Computed values

compound; symmetry; case; functional; result; experiment
FeTi2S3Se; Cm; -; vdW-DF-C09; formation energy per atom -1.33 eV atom⁻¹; -
ordered Ta0.75Nb0.25C; Cmmm; -; revTPSS; average DOS within approximately ±0.2 eV of the Fermi level 0.333 states/eV per atom; -
GeAs2CS5; P3m1; -; r2SCAN+rVV10; average DOS within approximately ±0.2 eV of the Fermi level 0.442 states/eV per atom; -
NaMnP3O9; P-6c2; -; PBE+U; formation energy per atom -2.62 eV atom⁻¹; -
ReRu; P-3m1; -; PBE; "lattice parameter along the a axis 2.748 angstrom; cell parameter along the c axis 8.771 angstrom; density 16.64 g/cc; average nearest-neighbour interatomic distance 2.669 angstrom; minimum pair distance r_min around Ru sites 2.669 angstrom"; -
Ga2AlAs3; I-4m2; +1% (001) biaxial strain; r2SCAN; cell volume per atom 23.2 Å³ per atom; -
ordered Ba0.5Sr0.5TiO3; P4mm; -; r2SCAN; calculated E_gap 2.24 eV; Ba0.5Sr0.5TiO3 (alloy, Pm-3m): optical gap 3.2 eV (film, spin-coated at 8000 rpm on Si, annealed at 850 C, Tauc plot from reflectance)
ordered W0.25Mo0.75S0.75Te1.25; Pm; at 4 gigapascals; rev-vdW-DF2; electron effective mass 0.51 m_e; -
Ag4Bi3Sb; P-6m2; -; WC; calculated E_gap 0.00 eV; -
ordered Ga0.5Al0.5P0.25As0.75; Amm2; -; PW91+SOC; calculated E_g (direct) 1.115 eV; -
TiVCSi; R3m; -; MACE-MPA-0 (machine-learned potential); formation energy per atom -0.60 eV atom⁻¹; -
ordered In0.6Ga0.4As; Cm; -1% (100) biaxial strain; MACE-MPA-0+D3(BJ) (machine-learned potential); "strain-induced change in total energy 1.592 meV atom⁻¹; direction-averaged in-plane stress σ_ip (positive for tension) -0.985 GPa"; -